* pristine (100) surface of TiN, reaction C8H17S* + H2 → OctSH + H* at a full inhibitor layer of 1-octanethiol (bound by OctSH → C8H17S* + ½ H2; 5.6 per nm²), cell footprint 1.78 nm²: r²SCAN+rVV10 (remark: this method missed its lab check on layers' densities and losses) reaction energy (from the separated reactants to the adsorbed products) 0.95 eV, reaction energy (from the separated reactants to the separated products) 2.53 eV, reaction energy (from the separated reactants to the separated products, with the surface annealed) 2.25 eV, desorption energy of the gaseous product 1.59 eV
* chlorine-functionalized SiO2(101) in the α-cristobalite phase with 4.9 Cl per nm², reaction Cl* + MoOCl4 → MoOCl5* (bound by one of its O in the place of that Cl), cell footprint 1.63 nm²: optB88-vdW//r²SCAN+rVV10 (remark: not checked against measurements) reaction energy (from the separated reactants to the adsorbed products) -0.39 eV
* wurtzite CoO(0001) with 5.7 bridging OH per nm² (a model of cobalt's native oxide), reaction O-[C6H11]* + MoO2Cl2 → O-MoOCl2(O[C6H11])* at a full inhibitor layer of 3-hexyne (bound by hexyne + H* → C6H11*; 2.8 per nm²), 1.40 nm² cell: r²SCAN+rVV10 (remark: not checked against measurements) reaction energy (from the separated reactants to the adsorbed products) -0.46 eV
* bare W(110) surface, reaction Al(iBu)3 → Al(iBu)2* + iBu* (Al(iBu)3 = triisobutylaluminium) at a full inhibitor layer of (dimethylamino)trimethylsilane (bound by SiMe3(NMe2) → SiC5H14N* + ½ H2; 2.0 per nm²), cell footprint 1.48 nm²: r²SCAN+rVV10 (remark: not checked against measurements; the inhibitors move aside, over an unknown barrier) reaction energy (from the separated reactants to the adsorbed products) 0.61 eV
* bare Ru(0001) surface, reaction C4H11OSi* → CH2* + C3H9OSi* at a full inhibitor layer of methoxytrimethylsilane (bound by SiMe3(OMe) → SiC4H11O* + ½ H2; 2.5 per nm²), cell footprint 1.57 nm²: r²SCAN+rVV10 (remark: this method missed its lab check on layers' densities and losses; some of the layer's molecules broke further as it was packed; the products may lie far above their lowest places) reaction energy (to the adsorbed products) -0.52 eV
* monoclinic HfO2(-111) hydroxylated to 2.3 OH/nm² at terminal sites and 2.3 OH/nm² at bridging sites, reaction O-H* + HfCp(NMe2)3 → O-Hf(NMe2)3* + CpH (HfCp(NMe2)3 = (cyclopentadienyl)tris(dimethylamido)hafnium), cell footprint 1.31 nm²: optB88-vdW//r²SCAN+rVV10 (remark: not checked against measurements; the gaseous product is hardly bound there) reaction energy (from the separated reactants to the adsorbed products) -1.55 eV
* a-MoO3 with 4.1 OH/nm² (Mo native oxide model), reaction [C2H5O]* + Ru(EtCp)2 → EtCp* + [C2H5O]Ru(EtCp) (Ru(EtCp)2 = bis(ethylcyclopentadienyl)ruthenium) at a full inhibitor layer of ethanol (bound by EtOH + OH* → C2H5O* + H2O; 3.4 per nm²), less one molecule per cell,, cell footprint 1.46 nm²: HSE06-D3(BJ)//r²SCAN+rVV10 (remark: not checked against measurements; one patch of a glass that a learned potential made) reaction energy (from the separated reactants to the separated products) 2.41 eV
* NH2/H-terminated Si(100)-(2×1) (one of each per dimer, all NH2 on the same side of the dimer row), reaction N-H* + Hf(MeCp)2Me(OMe) → N-Hf(MeCp)2(OMe)* + CH4 (Hf(MeCp)2Me(OMe) = methoxo(methyl)bis(methylcyclopentadienyl)hafnium), cell footprint 1.18 nm²: r²SCAN+rVV10 (remark: not checked against measurements) reaction energy (from the separated reactants to the adsorbed products) -1.64 eV, reaction energy (from the separated reactants to the separated products) -1.55 eV, desorption energy of the gaseous product 0.09 eV
* Si0.5Ge0.5(100)-(2×1) slab with one H adsorbed on each atom of the surface dimers, reaction PH2(tBu) → PH(tBu)* + H* (PH2(tBu) = (tert-butyl)phosphine), cell footprint 1.22 nm²: HSE06-D3(BJ)//r²SCAN+rVV10 (remark: not checked against measurements; one random arrangement of the alloy) reaction energy (from the separated reactants to the adsorbed products) -0.58 eV
* bare Cu(111) surface, reaction [C3H7O]* + Hf(NMe2)4 → NMe2* + [C3H7O]Hf(NMe2)3 (Hf(NMe2)4 = tetrakis(dimethylamido)hafnium) at a full inhibitor layer of isopropanol (bound by iPrOH → C3H7O* + ½ H2; 3.4 per nm²), cell footprint 1.48 nm²: r²SCAN+rVV10 (remark: not checked against measurements) reaction energy (from the separated reactants to the adsorbed products) -0.79 eV, reaction energy (from the separated reactants to the separated products) 0.01 eV
* hydroxylated wurtzite ZnO(0001), with 5.6 bridging OH per nm², reaction O-[C3H9Si]* + HfCl4 → O-HfCl3* + [C3H9Si]Cl at a full inhibitor layer of (dimethylamino)trimethylsilane (bound by SiMe3(NMe2) + H* → SiC3H9* + C2H7N; 2.8 per nm²), less one molecule per cell,, 1.44 nm² cell: HSE06-D3(BJ)//r²SCAN+rVV10 (remark: not checked against measurements; other bonds change too; the polar slab has an unscreened field) reaction energy (from the separated reactants to the adsorbed products) -1.98 eV, reaction energy (from the separated reactants to the separated products) -1.73 eV
* rutile SnO2(110), hydroxylated (terminal OH: 4.7 nm⁻², bridging OH: 4.7 nm⁻²), reaction O-H* + Ru(tmm)(CO)3 → O-Ru(CO)3(tmm·H)* (Ru(tmm)(CO)3 = tricarbonyl(trimethylenemethane)ruthenium), cell footprint 1.29 nm²: r²SCAN+rVV10 (remark: not checked against measurements; other bonds change too; sensitive to the slab's thickness) reaction energy (from the separated reactants to the adsorbed products) -0.36 eV